[rev-vdW-DF2] Si(CH₃)₂(OC(CH₃)(CHC(CH₃)(O)))* → Si(CH₃)(OC(CH₃)(CHC(CH₃)(O)))* + CH₃* on the Pt(111) surface: breaking Si-C bond distance at the TS = 2.05 Å, absolute value of the transition-state imaginary frequency, frozen slab = 126 1/cm, q_Bader(ads) at the TS = 0.67 e, zero-point energy correction to the forward activation energy = -0.03 eV
[rev-vdW-DF2] cyclo[CH(SiI₂)CHCHCHCH]* → Cp(ads) + SiI₂* on the Si/Ti-terminated (0001) surface of Ti₅Si₃ (remark: the program warned about an electronic state): breaking Si-C bond distance at the TS = 2.17 Å, absolute value of the transition-state imaginary frequency, frozen slab = 118 1/cm, zero-point energy correction to the forward activation energy = -0.12 eV